Simulation summary

NaBiSSe (I41md), -0.5% biaxial strain in the (110) plane by PBE -> out-of-plane strain ε⊥ for the (110) orientation 0.358 %
CsPbBr2Cl (P4/mmm), -1% biaxial strain in the (110) plane by LDA -> out-of-plane strain ε⊥ for the (110) orientation 1.047 %
NbP (niobium phosphide) (I4₁md), (110) biaxial strain, ε = +1.5% by PBEsol -> out-of-plane strain ε⊥ for the (110) orientation -0.610 %
Al₄Ni₁₅Ti (P4/mmm), (110) biaxial strain, ε = +0.75% by PBEsol -> out-of-plane strain ε⊥ for the (110) orientation -0.526 %
Pb2SSe (P4/mmm), +1.2% biaxial strain in the (110) plane by LDA -> out-of-plane strain ε⊥ for the (110) orientation -0.199 %
Mn₂CsP₂ (I4/mmm), (110) biaxial strain, ε = -2.25% by PBE -> out-of-plane strain ε⊥ for the (110) orientation 0.724 %
CuAu-ordered GaInSb₂ (P-4m2), (110) biaxial strain, ε = -4.5% by PBE -> out-of-plane strain ε⊥ for the (110) orientation 4.261 %
IrO2 (P42/mnm), +1% biaxial strain in the (110) plane by r²SCAN -> out-of-plane strain ε⊥ for the (110) orientation -0.526 %